[DFT-r2SCAN] TaSb2 (C2/m): E_form = -0.18 eV/atom
[DFT-r2SCAN] Rb2Se2 (P-62m, hexagonal): E_form = -1.11 eV/atom